reaction ZrCp2* → Zr(Cp)* + (Cp)* on Al-terminated D023-ZrAl3(110) by rev-vdW-DF2 (remark: the saddle is mainly another motion than the bond's breaking) => stretched Zr-C bond length in the TS geometry (bond breaking) 4.22 Å, abs(ν_imag) at the TS, rigid slab 59 cm^-1, net atomic Bader charges summed over the adsorbate in the transition state -0.09 e, ZPE correction to Ea,fwd 0.00 eV